Relaxed structures from a DFT study of the aqueous cleavage of the In-P bond of In(OH)2(H2O)-PH2 (a cluster model of InP) by OH⁻; 3 further explicit waters, hydrolysis

They can include metastable forms and fragments. Learned potentials proposed many of the starting structures.

An intermediate (13 H, 1 In, 7 O and 1 P atoms, charge -1, singlet), relaxed in B3LYP-D4 in a continuum of water:
22
pbc="F F F"
O -0.846 -0.97 -1.337
In -0.419 0.829 -0.372
O -2.596 0.894 0.364
O -0.739 2.627 -1.333
P -2.709 -1.732 2.113
O 1.462 -1.699 -2.371
O 0.309 0.815 1.586
O 1.761 0.723 -1.164
O 2.89 0.377 1.288
H -1.315 -1.546 -0.711
H -2.767 1.653 0.946
H 1.93 0.527 1.547
H 0.082 2.909 -1.763
H -1.47 -1.49 2.784
H -2.096 -2.54 1.105
H 1.382 -1.694 -3.337
H 3.378 1.129 1.655
H -0.236 0.194 2.098
H 1.832 -0.126 -1.674
H 2.34 0.61 -0.366
H 0.531 -1.55 -2.023
H -2.703 0.059 0.965
